Calculations on an O atom (bonded to 2 In and 1 Ga; 3.50 Å from the defect) at interstitial H (charge -1; as a hydroxyl; nearest metals Zn at 2.5 Å, In at 2.7 Å, Ga at 2.9 Å, In at 3.0 Å and In at 3.0 Å) in a-InGaZnO4 cooled at a rate of 270 × 10¹² K/s with HSE06 on r2SCAN geometries (remark: such values missed their lab check; a learned potential made the glass; it may ionize in a larger cell; metals trap two of the electrons, and in HSE06 such forms are almost never as stable as charge +1) yield a ¹⁷O quadrupole coupling constant (C_Q) of 2.73 MHz.